Computed values

According to SevenNet-0 (machine-learned potential), Ca2PtAl3 (space group #166) has a shear modulus (Hill average) of 22.05 GPa, a Young's modulus (Hill average) of 60.67 GPa, an elastic constant C11 of 104.5 GPa, an elastic constant C12 of 63.60 GPa, an elastic constant C13 of 67.71 GPa and an elastic constant C33 of 127.8 GPa.
According to PBEsol, the Ni2Zr3Ge4 (010) surface (space group #12) (4.0 Å thick film) has a surface energy of 1.65 J/m2.